Simulation summary

At the harmonic transition-state theory on r2SCAN+rVV10//rev-vdW-DF2 level, the reaction Ru(cymene)(chd)* → Ru(cyclo[CH2CHCHCHCHCH])(cymene)* + H* on Ru(0001) precovered with 10.1 H per nm² (1.59 nm² cell, chd: 1,3-cyclohexadiene, cymene: p-cymene) (remark: the same calculation in rev-vdW-DF2 missed its lab check on clean surfaces' barriers; the search may have missed a lower arrangement of the layer; any barrier to entering the layer is left out; may be too fast, as any rise to the separated fragments isn't counted) shows a log10 of the reaction probability per collision from the gas (300 °C, if the layer doesn't block it) of 0.0.